formula  symmetry  system  theory  lowest ω_opt(Γ) (< 0 if imaginary) [1/cm]
tetragonal GaSnBi  I4mm  -  GGA-PBEsol  37.25
Pd6AuCu2Sn3  Pmmm  -2.25% biaxial strain in the (010) plane, other dimensions held  r²SCAN  62.06
cubic RbBaP  F-43m  -  BLYP  85.27
tetragonal TiZnCd2  P4/mmm  -  SevenNet-l3i5 (machine-learned potential)  83.20